DFT results

[r²SCAN] polar orthorhombic (Pca21) ZrO2 with Ca on 6.25% of the cation sites and compensating vacancies on 3.12% of the O sites, (001) film at +2% biaxial strain, one quasi-random Zr30Ca2O62 cell, single domain, axis 1 the long one and 3 along the polarization as counted from fluorite (remark: not checked against measurements; the polar phase is strongly distorted; functionals disagree widely): piezoelectric constant d33,f of a clamped film (along its normal) = -8.52 pm/V